Simulation summary

InCl$_{3}$ adsorbate on a bare m-HfO$_{2}$($\bar{1}$11) slab, molecularly adsorbed at 0.76 per nm² by RPBE-D3//r²SCAN+rVV10 (remark: not checked against measurements; counts from the monomer, though the vapour can be largely dimers) → adsorption energy, defined as E(adsorbate/surface) − E(surface) − E(free adsorbate) -2.25 eV
freestanding (100)-oriented antipolar Pbca Hf$_{0.5}$Zr$_{0.5}$O$_{2}$ thin film with a thickness of 6 cation layers, indices in the a, b, c = 10.0, 5.2, 5.1 Å setting, Hf/Zr alternating plane by plane, after adsorption of 1 NH$_{3}$ per side per 27 Å² cell by r²SCAN+rVV10 (remark: not checked against measurements) → effective coordination number in cation layer 1 from the surface, averaged over both faces 6.05, effective coordination number in cation layer 2 from the surface, averaged over both faces 6.8, effective coordination number in cation layer 3 from the surface, averaged over both faces 6.9
B diffusion along the (21-31) twin boundary in hcp Ru by PBEsol (remark: the same calculation in r2SCAN missed its lab check) → interstitial B migration energy along [$\bar{1}$2$\bar{1}$$\bar{3}$] 1.13 eV, migration barrier of the interstitial B (in the plane, perpendicular to [-12-1-3]) 2.50 eV
elementary step Cu(hfac)(cod)* → Cu(cyclo[CCH$_{2}$CH$_{2}$CHCHCH$_{2}$CH$_{2}$CH])(hfac)* + H* on θ-CuAl$_{2}$(001) (Al termination) precovered with 1.6 CH$_{3}$CH(CH$_{2}$)CH$_{3}$/nm², 1.83 nm² cell, cod: 1,5-cyclooctadiene, hfac: hexafluoroacetylacetonate by rev-vdW-DF2 (remark: this method missed its lab check on clean surfaces' barriers; the layer has a lower arrangement that the search missed; the barrier may be too high, as the path starts above the reactants' lowest state; the barrier may be too low, as DFT didn't follow the whole path) → apparent activation barrier, referenced to the gas-phase reactant -2.38 eV
α-molybdenum trioxide (space group #62), Br on the O site, Wyckoff 4c, CN = 1 (Mo), d$_{avg}$ = 1.67 Å by DD-RSH-CAM → r$_{min}$(Br–Mo), charge state q = +1 2.27 Å, off-centre displacement of the Br atom at charge +1 0.28 Å, r$_{min}$(Br–Mo), charge state q = 0 2.34 Å, off-centre displacement of the Br atom at charge 0 0.29 Å
rhombohedral Bi2Te3 (space group R-3m), Pd on Bi's site by DD-RSH-CAM (remark: a charge may not be stable; unreliable, as a larger cell changes the relaxation energy greatly; this method missed its lab check on levels) → Franck-Condon shift d$_{FC}$ for capture of an electron by a center of charge 0 0.32 eV, mean energy of the phonons coupled to electron capture by a center of charge 0 9 meV
pristine Mo(110), band of the symmetric Mo-N stretch of NH2 bonded to two Mo (2 modes per cell) at the reacting site after the step N2H4 → NH2* + NH2* (N2H4 dissociates at its N-N bond), cell area 1.1 nm² by r²SCAN+rVV10 (remark: such values missed their lab check in r2SCAN+rVV10; the product may have lower forms) → harmonic wave number of the lowest-energy mode in the band 499 cm^-1, upper end of the band's harmonic frequency range 513 cm^-1
reaction Al(MeCp)Cl* → AlCl* + (MeCp)* on Al-terminated D023-ZrAl3(110) by r²SCAN+rVV10//rev-vdW-DF2 (remark: this method puts whole depositions too far uphill) → reaction energy at infinite separation of the adsorbed species 0.22 eV
reaction Rh(CH2CHCHCH2)(Cp)* → Rh(Cp)* + CH2CHCHCH2* on Rh(111) precovered with 5.7 NH per nm², surface cell area 1.57 nm² by harmonic transition-state theory on rev-vdW-DF2 (remark: this method missed its lab check on clean surfaces' barriers; the barrier may be too high, as the path starts above the reactants' lowest state; the saddle has no imaginary mode on a rigid slab; DFT didn't follow the whole path; may be too fast, as any rise to the separated fragments isn't counted) → log10 of the reactive sticking coefficient at 300 °C, neglecting site blocking by the layer -4.3
cobalt disilicide (CoSi$_{2}$) (space group #225), dissolved Nb, chemical potentials bounded by the elemental phases or spontaneous vacancy formation, competing compounds not considered by optB86b-vdW on r²SCAN geometries (remark: not checked against measurements) → equilibrium interstitial diffusion activation energy Q in the Co-rich limit, measured from its lowest-energy site 3.01 eV, equilibrium interstitial diffusion activation energy Q in the Si-rich limit, measured from its lowest-energy site 2.58 eV
titanium disilicide (TiSi$_{2}$) (space group #63), C interstitial migration, highest-energy transition state of (010) in-plane migration, C with 3 Si and 1 Ti neighbors by r²SCAN (remark: rough, from a coarse k-mesh) → defect relaxation volume 11.6 Å^3
glassy Hf$_{2}$Si$_{2}$O$_{5}$N$_{2}$, reaction Hf-N + HCl → Hf-Cl + H-N of one molecule with one Hf-N bond, lowest of all such bonds tested by r²SCAN+rVV10 (remark: barely checked against measurements; a learned potential made the glass; probably about 0.2 eV too low, to judge by coupled cluster on molecules; the search is unsure in glasses with a metal; the molecule may have easier ways to react; the attacked bond doesn't fully break) → ΔE‡ (relative to the separated gas molecule and glass) 0.68 eV
gaseous Si(SiMe3)Cl2, name: dichloro(trimethylsilyl)silicon by binary-encounter-Bethe (BEB) theory on G0W0 levels//ωB97X-D3(BJ) (remark: not checked against measurements) → total ionization cross section at an incident electron energy of 10 eV 0.308 Å², total ionization cross section at an incident electron energy of 12 eV 0.999 Å², total ionization cross section at an incident electron energy of 15 eV 3.72 Å², total ionization cross section at an incident electron energy of 20 eV 9.60 Å², total ionization cross section at an incident electron energy of 30 eV 17.3 Å², total ionization cross section at an incident electron energy of 50 eV 22.8 Å²
Mn substituting for Cu at the coincidence interface of Al-terminated θ-CuAl$_{2}$(001) with N-terminated WC-type TaN(0001), substitution at the most compressed Cu site, coverage one solute per 1.08 nm², 3 and 15 surface cells matched, relative rotation 15°, TaN strained 0.1% and -3.7% by r²SCAN (remark: not checked against measurements; an idealized interface, with no sites tried inside the TaN) → solute segregation energy, referenced to a substitutional site in bulk CuAl$_{2}$ (negative values favour segregation) 0.25 eV
α-alumina, Ca on the Al site neighboring C on the O site, charge 0, spin 1/2, about C1 symmetry, nucleus: Al with 5 O at 1.77 to 2.20 Å and 1 C at 1.94 Å, 1.94 Å from the atom with the most spin by PBEsol on HSE06 geometries (remark: this charge is never the stable one; the isotropic part lacks core polarization) → ²⁷Al isotropic hyperfine coupling constant 95.2 MHz, axial part b of the aluminum-27 hyperfine interaction (A∥ = A$_{iso}$ + 2b) 8.99 MHz
Cs atom dissolved interstitially in amorphous Si$_{2}$N$_{2}$O, Fermi level in the centre of the gap by PBEsol on r²SCAN geometries (remark: not checked against measurements; a learned potential made the glass; the guest binds to a flaw of the glass in some cells) → thermodynamically stable charge state 1 e
α-cristobalite SiO2(101) with 4.9 single silanols per nm², band of the C-C stretch of CH3 bonded to C (one mode per cell) at the reacting site after the step O-MoCl4* + BEt3 → O-MoEtCl3* + BEt2Cl (earlier: MoCl5 binds at O-H and loses Cl as HCl), 1.6 nm² cell by r²SCAN+rVV10 (remark: not checked against measurements; the product may have lower forms) → IR intensity per cell from the dynamic dipole normal to the surface 2.3 km/mol
zirconium disilicide (ZrSi$_{2}$) (space group #63), K diffusion via vacancies, substitutional on the Si site, bound to V_Si, lattice parameters c < a < b, chemical-potential bounds set by elemental phases or spontaneous vacancies, no competing compounds by r²SCAN (remark: this method missed its lab check; diffusion in real samples may be far faster) → Zr-rich activation energy for diffusion via equilibrium vacancies 0.87 eV, Si-rich activation energy for diffusion via equilibrium vacancies 1.67 eV
N atom transfer from adsorbed HCN to the Al-terminated NiAl(100) surface, leaving CH* by r²SCAN+rVV10//rev-vdW-DF2 (remark: not checked against measurements) → reaction energy at infinite separation of the adsorbed species -0.97 eV
nickel monosilicide (NiSi) (space group #62), randomly placed F atoms on Si sites, concentration 6% on the silicon sublattice, 3.1 per 100 sites overall by PBEsol (remark: a cell changed shape, which a film might not allow) → Fermi-level DOS per atom 0.29 states/(eV atom)
bare Co(0001) surface, Ga atom (bonded to 3 C, and to 3 Co of the surface) of intact adsorbed GaMe3, adsorption density 1.19 nm⁻² by PBEsol ΔSCF on r²SCAN+rVV10 geometries (remark: its lab check passed, but had no case like this; its calibration, in a metal, may not carry over; at best metastable, as a reacted form is lower) → Ga 2p3/2 binding energy (referenced to the Fermi level, calibrated to one measured line) 1115.66 eV
gallium nitride (GaN), interstitial Ta, spin magnetic moments of 1 and 0 μB in charge states +4 and +3, respectively, metastable in charge state +4 by HSE06 (remark: the same atoms are lower as another defect; an unsure charge correction; from an extrapolated curve; such barriers missed their lab check, and real ones can be far lower) → classical electron trapping barrier from configuration-coordinate potential energy curves, defect charge +4 before capture 1.04 eV
zinc-blende GaAs (space group F-43m), interstitial Mo, in its lowest form at each charge by DD-r²SCAN → lowest principal value of the force dipole tensor at defect charge q = +1, Fermi level at the top of the valence band (positive when it dilates the crystal) 3.9 eV, middle eigenvalue of the elastic dipole tensor, charge state +1, E$_{F}$ at the valence band maximum (positive for lattice expansion) 3.9 eV, P$_{1}$ in the +1 charge state for E$_{F}$ = E$_{v}$ (elastic dipole principal values ordered P$_{1}$ ≥ P$_{2}$ ≥ P$_{3}$, positive for dilatation of the crystal) 6.0 eV
ruthenium monosilicide (RuSi) (space group #221), under hydrostatic tension by RPBE (remark: past the first instability in r2SCAN) → negative pressure −P at an average linear strain of 18% 35.3 GPa
TiN(100) (clean surface), surface Ti atom (bonded to H and 5 N; 0.1 Å below the adsorbate-free surface's top heavy atom; one of 2 alike) beside intact adsorbed SiH3(NMe2), adsorption density 0.86 nm⁻² by PBEsol ΔSCF on r²SCAN+rVV10 geometries (remark: its lab check passed, but had no case like this) → Ti 2p3/2 binding energy shift relative to the substrate peak 0.03 eV
threefold-coordinated Si atom with one dangling bond and three Si neighbours, near the interface between HfSiO$_{4}$ and Si(001), 0.6 Å into the Si from interface 1, the upper (001) face of Si against HfSiO4, total charge +1, reaction: Si-H + H on an anion → bare Si + H2 by HSE06 (remark: one path at one site in one model; the H2 is bound to the site; the reactants have a lower arrangement; this method missed its lab check) → initial state (IS) energy with the noninteracting neutral dangling bond, H$_{2}$ gas molecule and Si valence-band-edge hole as the reference -0.67 eV
the aqueous cleavage of the Hf-O bond of HfF3-OSi(OH)3 (a cluster model of a silicate of Hf) by HF, 3 further explicit waters, etchant at 1 mol/L, a path on which the metal first binds the new group by r²SCAN-D4/SMD//B3LYP-D4 (remark: this method missed its lab check; the change with temperature is unreliable; the metal has fewer neighbors than in many solids, so may react far more easily than its film; the metal may hold too few waters; ωB97M-V's barriers on metals are below measured ones; forms with a further bridge, which can be much lower, were left out) → log10 of the Eyring rate constant per bond (s⁻¹) at 80 °C and 1 M etchant 7.6
amorphous 3:1:1 indium-gallium-zinc oxide, O atom (bonded to 3 In and 1 Ga; 3.28 Å from the defect) at interstitial H (charge -1; as a hydroxyl; nearest metals Ga at 2.5 Å, In at 2.7 Å, Ga at 2.7 Å, In at 2.9 Å and Ga at 3.1 Å) by r²SCAN (remark: not checked against measurements; a learned potential made the glass; it may ionize in a larger cell; metals trap two of the electrons, and in HSE06 such forms are almost never as stable as charge +1; includes a lasting rearrangement of the glass; without the cell's charged background, about 0.2 eV higher per unit of positive charge; with the core hole its sign may differ) → initial-state O 1s binding energy relative to the average for oxygen in the defect-free film -0.15 eV, initial-state O 1s core-level binding energy shift relative to the same atom in the defect-free structure 0.14 eV
In-Zn-O in the amorphous phase (In:Zn at. ratio 1:1), In atom (bonded to 5 O; 3.88 Å from the defect) at an O vacancy (charge +2; the missing O was bonded to 2 In and 2 Zn; nearest metals In at 2.4 Å, In at 2.7 Å, Zn at 2.7 Å, Zn at 2.7 Å and Zn at 2.7 Å) by LAK on r²SCAN geometries (remark: such values missed their lab check, which had only other elements; a learned potential made the glass) → C_Q(¹¹⁵In) 287 MHz
clean aluminum (111) surface, ordered monolayer of the thiol C11H24OS (R-SH → RS* + ½ H2, R = 11-hydroxyundecyl), molecular coverage 3.63 nm⁻², 1 per periodic cell by BEEF-vdW on rev-vdW-DF2 geometries (remark: not checked against measurements) → work function Φ of the uncoated substrate 4.28 eV
Si–Ge oxidation reaction between HO$_{2}$⁻ and the Si(GeH$_{3}$)(OH)$_{2}$–GeH$_{3}$ molecular cluster model of SiGe in aqueous solution, 1 mol L⁻¹ etchant, stepwise oxidation mechanism, no extra explicit waters by ωB97M-V/SMD//B3LYP-D4 (remark: this method missed its lab check; the change with temperature is unreliable; with so few waters the barrier may be far off; ωB97M-V's barriers for Ge and SiGe are far above those from measured etch rates) → Gibbs free energy barrier at 80 °C (largest rise from the reactants or any preceding minimum) 31.5 kJ/mol, log10 of the Eyring rate constant per bond (s⁻¹) at 80 °C and 1 M etchant 8.2
IGZO (InGaZnO$_{4}$) (space group #10), interstitial H neighboring N on the O site, ordered cation arrangement, at the O site with 2 Ga and 2 Zn nearest neighbours, mean distance 2.03 Å, net magnetization 1 μB in charge state +3 and 0 μB in charge state +2, metastable structure in charge state +2 by DD-r²SCAN (remark: one charge is never the lowest (negative U); the pair isn't bound at some charges; such barriers missed their lab check, and real ones can be far lower) → classical electron trapping barrier from configuration-coordinate potential energy curves, defect charge +3 before capture 0.15 eV, Marcus-theory energy barrier to electron capture, initial charge +3 0.17 eV, hole capture barrier E$_{b}$ (classical, CCD, initial charge state q = +2) 0.00 eV, hole capture barrier from Marcus theory (initial charge state +2) 0.00 eV